| formula | symmetry | system | expt. | functional | remark | result |
|---|---|---|---|---|---|---|
| TaTiRu2 | P4/mmm | - | - | rSCAN | - | average v<sub>F</sub> 3.432 10⁵ m/s |
| BiAlSe<sub>3</sub> | #161 | - | - | r2SCAN meta-GGA | - | conduction-band effective mass 0.49 m_e |
| orthorhombic tridymite (silicon(IV) oxide) | #20 | +0.5% uniaxial strain parallel to [100] | - | MACE-MPA-0 (machine-learned potential) | - | energy relative to the unstrained structure 0.080 meV per atom; uniaxial stress (+ tensile, − compressive) 0.320 GPa |
| Ba2PbSnO6 | P4/mmm | +0.5% biaxial strain in the (001) plane | - | DFT-LDA | doubtful | electronic DOS in a window of about ±0.2 eV centered on the Fermi energy 0.079 states/eV per atom |
| SiC | P-6m2 | started as WC type | SiC (β, cubic, F-43m): formation enthalpy -65.3 kJ/mol, or -0.338 eV/atom (298 K) | LAK | doubtful: it includes the strain energy of another functional's geometry | E<sub>f</sub> 1.27 eV atom⁻¹ |
| ScAlN2 | P4/mmm | +4.5% shear strain between [100] and [001] | - | vdW-DF-C09 | - | conduction-band effective mass 0.21 m_e |
| PbTiO<sub>3</sub> (lead(II) titanate) | #221 | constrained to the PbZrO<sub>3</sub> lattice | unstrained PbTiO3 (P4mm): Young's modulus 81 GPa (298 K); unstrained PbTiO3 (cubic paraelectric, Pm-3m): C11 234 GPa (783 K), C44 62 GPa (783 K) | DFT (PBEsol) | - | modulus of rigidity (Hill average) 54.60 GPa; Young's modulus (Voigt–Reuss–Hill average) 134.2 GPa; elastic stiffness c11 126.6 GPa; elastic stiffness c12 60.33 GPa; elastic stiffness c44 76.27 GPa |
| Cr<sub>3</sub>Hf<sub>2</sub>ZrN<sub>6</sub> | #38 | under an applied pressure of 8 GPa | - | DFT (PBEsol) | - | longest Zr–neighbour distance in the first coordination sphere 2.296 Å; volume change -2.872 % |